DFT results

MgZnO2 (space group R-3m), +2.4% biaxial strain in the (0001) plane
functional: rigid-ion Morse (force field)
V/N: 9.6 Å^3/atom